First-principles data

Task: estimate the PBEsol ΔSCF on r2SCAN+rVV10 geometries result for a surface Ti atom (bonded to 5 N, and to Cl of the adsorbate; 0.1 Å below the adsorbate-free surface's top heavy atom; one of 2 alike) beside intact adsorbed HfCp2Cl2 on clean TiN(100) surface (at a coverage of 0.86/nm²) (remark: its lab check passed, but had no case like this; its calibration, in a metal, may not carry over).
Answer: binding energy of the Ti 2p3/2 photoemission line (zero at the Fermi level, calibrated using one measured line) 454.87 eV

Task: estimate the r2SCAN ΔSCF on r2SCAN+rVV10 geometries result for a surface Ti atom (bonded to 8 Si, and to C of the adsorbate; level with the adsorbate-free surface's top heavy atom) beside reacted SiMe3F (split into C3H9Si (on Si and Ti) and F (on Ti)) on bare C54-phase TiSi2(001) (at a coverage of 0.64/nm²) (remark: its lab check passed, but had no case like this; the thin slab distorts; the surface is metastable, as it has a lower form; its calibration, in a metal, may not carry over; other products may be lower).
Answer: binding energy of the Ti 2p3/2 photoemission line (zero at the Fermi level, calibrated using one measured line) 453.91 eV